First-principles data

PBEsol run on Ga3P2As [Imm2, no. 44], (010) surface plane, 11.7 Å film finished: surface energy per unit area = 0.87 J/m^2
PBE+D3(BJ) run on WMo3Se2Te6 [Pm, no. 6], free-standing 2D crystal, 2 layers finished: cleaving energy = 0.57 J/m^2